DFT results

At the HSE06 level, a C vacancy near the interface of SiO2 on the polar faces of 4H-SiC (model 3) (5.8 Å into the 4H-SiC from interface 2, the C face, (000-1), of 4H-SiC against SiO2, at a site bonded to 4 Si) (remark: one site in one model; shallow levels aren't counted) shows a thermodynamically stable charge state with E_F at the 4H-SiC valence band maximum of 2 e and a stable charge q for a Fermi energy at the 4H-SiC conduction-band edge of -2 e.